DFT results

Formula & Space group & Case & Functional & Remark & Result \\
\hline
Si0.5Ge0.5(100), with OH on each dimer's Si and H on its Ge, on alternate sides of the row & - & band of the Ge-H stretch of GeH bonded to Ge and two Si (mixed with the Ge-H stretch of GeH bonded to two Ge and Si; 2 modes per cell), lateral cell size 1.2 nm² & r2SCAN+rVV10 & one random arrangement of the alloy & harmonic wavenumber (intensity-weighted mean) 2036 cm-1; anharmonic wavenumber (Morse estimate) 1954 cm-1; harmonic wavenumber with D in place of H 1449 cm-1 \\
α-Al2O3 & R-3c & C on O's site next to interstitial H, charge +3, C1 symmetry, local vibrational mode: the 3rd highest of 4, a bend or wag of H across its bond to C & PBEsol at r2SCAN's lattice & - & harmonic wavenumber 1223 cm-1 \\
Ruddlesden-Popper-type Sr3Ti2O7 with lead substituting for 1 of the strontium atoms in 2 formula units & - & stress-free, space group P1, the ideal Ruddlesden-Popper cell's axes a ≤ b & GGA-PBEsol & the same calculation in PBEsol on the r2SCAN+rVV10 structure missed its lab check & optical permittivity along a 6.04; optical permittivity along b 5.96; optical permittivity along c 5.72 \\
pristine p(2×2)-reconstructed Si(100) with buckled dimers & - & C atom (bonded to 2 H and 2 C; 2.9 Å above the adsorbate-free surface's top heavy atom) of intact adsorbed BuSH, surface coverage 0.85 nm⁻² & r2SCAN ΔSCF on r2SCAN+rVV10 geometries & not checked against measurements & core-level C 1s binding-energy shift (relative to C bonded to 2 H and 2 C in gaseous BuSH, 1.52 and 1.53 Å from its heavy neighbours) -0.53 eV; initial-state part of the C 1s shift (relative to C bonded to 2 H and 2 C in gaseous BuSH, 1.52 and 1.53 Å from its heavy neighbours) 0.96 eV; final-state (screening) part of the C 1s shift (relative to C bonded to 2 H and 2 C in gaseous BuSH, 1.52 and 1.53 Å from its heavy neighbours) -1.49 eV \\